[r²SCAN] α-TiPt: percent change of axes for 1 percent of volume (a) = 0.31, percent change of axes for 1 percent of volume (b) = 0.33, percent change of axes for 1 percent of volume (c) = 0.36
[r²SCAN] marcasite CrSb2: percent change of axes for 1 percent of volume (a) = 0.29, percent change of axes for 1 percent of volume (b) = 0.32, percent change of axes for 1 percent of volume (c) = 0.38
[r²SCAN] hexagonal Hf2S [P63/mmc]: percent change of axes for 1 percent of volume (a) = 0.38, percent change of axes for 1 percent of volume (c) = 0.24
[r²SCAN] rhombohedral In6MoO12 [R-3]: percent change of axes for 1 percent of volume (a) = 0.36, percent change of axes for 1 percent of volume (c) = 0.28
[r²SCAN] tetragonal Sr3Ga2O6 [I4/mmm]: percent change of axes for 1 percent of volume (a) = 0.31, percent change of axes for 1 percent of volume (c) = 0.39
[r²SCAN] willemite (Zn2SiO4): percent change of axes for 1 percent of volume (a) = 0.37, percent change of axes for 1 percent of volume (c) = 0.26
[r²SCAN] trigonal K2TiF6 [P-3m1]: percent change of axes for 1 percent of volume (a) = 0.28, percent change of axes for 1 percent of volume (c) = 0.43
[r2SCAN+U] triclinic Ag2CoAlF7 [P-1]: percent change of axes for 1 percent of volume (a) = 0.31, percent change of axes for 1 percent of volume (b) = 0.39, percent change of axes for 1 percent of volume (c) = 0.25
[r²SCAN] tetragonal TiAu4 [I4/m]: percent change of axes for 1 percent of volume (a) = 0.35, percent change of axes for 1 percent of volume (c) = 0.30
[r²SCAN] monoclinic BaSr4O5 [C2/m]: percent change of axes for 1 percent of volume (a) = 0.32, percent change of axes for 1 percent of volume (b) = 0.34, percent change of axes for 1 percent of volume (c) = 0.33
[r²SCAN] NASICON-type AgSn2(PO4)3: percent change of axes for 1 percent of volume (a) = 0.28, percent change of axes for 1 percent of volume (c) = 0.44
[r²SCAN] hexagonal Hf6PtAl2 [P-62m]: percent change of axes for 1 percent of volume (a) = 0.31, percent change of axes for 1 percent of volume (c) = 0.38
[r²SCAN] κ-AlF3: percent change of axes for 1 percent of volume (a) = 0.35, percent change of axes for 1 percent of volume (c) = 0.30
[r²SCAN] hexagonal NbP [P-6m2]: percent change of axes for 1 percent of volume (a) = 0.42, percent change of axes for 1 percent of volume (c) = 0.16
[r²SCAN] hexagonal Co13Pt3 [P-6m2]: percent change of axes for 1 percent of volume (a) = 0.33, percent change of axes for 1 percent of volume (c) = 0.33
[r²SCAN] orthorhombic Ho2SiO4S [Pbcm]: percent change of axes for 1 percent of volume (a) = 0.48, percent change of axes for 1 percent of volume (b) = 0.22, percent change of axes for 1 percent of volume (c) = 0.30
[r²SCAN] trigonal Lu2O2S [P-3m1]: percent change of axes for 1 percent of volume (a) = 0.32, percent change of axes for 1 percent of volume (c) = 0.35
[r2SCAN+rVV10] tetragonal Zn2TeSe [P-4m2]: percent change of axes for 1 percent of volume (a) = 0.33, percent change of axes for 1 percent of volume (c) = 0.34
[r²SCAN] calcite-type AlBO3 [R-3c]: percent change of axes for 1 percent of volume (a) = 0.26, percent change of axes for 1 percent of volume (c) = 0.48
[r2SCAN+rVV10] tetragonal In2Se2S [I41md]: percent change of axes for 1 percent of volume (a) = 0.27, percent change of axes for 1 percent of volume (c) = 0.45
[r2SCAN+rVV10] rhombohedral Sb2Se3 [R-3m]: percent change of axes for 1 percent of volume (a) = 0.15, percent change of axes for 1 percent of volume (c) = 0.70
[r²SCAN] CoGa3 [P42/mnm]: percent change of axes for 1 percent of volume (a) = 0.27, percent change of axes for 1 percent of volume (c) = 0.45
[r²SCAN] orthorhombic MnPd2 [Pnma]: percent change of axes for 1 percent of volume (a) = 0.32, percent change of axes for 1 percent of volume (b) = 0.37, percent change of axes for 1 percent of volume (c) = 0.31
[r²SCAN] hexagonal Ag3F4 [P63/m]: percent change of axes for 1 percent of volume (a) = 0.44, percent change of axes for 1 percent of volume (c) = 0.13
[r²SCAN] orthorhombic Cu3Si [Pmmn]: percent change of axes for 1 percent of volume (a) = 0.26, percent change of axes for 1 percent of volume (b) = 0.36, percent change of axes for 1 percent of volume (c) = 0.38
[r²SCAN] Ti6CN [P-31c]: percent change of axes for 1 percent of volume (a) = 0.35, percent change of axes for 1 percent of volume (c) = 0.31
[r2SCAN+U] tetragonal Ba3VO5 [I4/mcm]: percent change of axes for 1 percent of volume (a) = 0.41, percent change of axes for 1 percent of volume (c) = 0.17
[r²SCAN] rhombohedral Ba2MgB6O12 [R-3]: percent change of axes for 1 percent of volume (a) = 0.19, percent change of axes for 1 percent of volume (c) = 0.63
[r²SCAN] orthorhombic ZrFeSi [Pnma]: percent change of axes for 1 percent of volume (a) = 0.30, percent change of axes for 1 percent of volume (b) = 0.33, percent change of axes for 1 percent of volume (c) = 0.36
[r²SCAN] orthorhombic Y2HfO5 [Pnma]: percent change of axes for 1 percent of volume (a) = 0.39, percent change of axes for 1 percent of volume (b) = 0.28, percent change of axes for 1 percent of volume (c) = 0.34
[r2SCAN+U] rhombohedral RbFe(SeO3)(SeO4) [R-3m]: percent change of axes for 1 percent of volume (a) = 0.05, percent change of axes for 1 percent of volume (c) = 0.89
[r²SCAN] monoclinic BaSn2O3 [C2/c]: percent change of axes for 1 percent of volume (a) = 0.40, percent change of axes for 1 percent of volume (b) = 0.26, percent change of axes for 1 percent of volume (c) = 0.34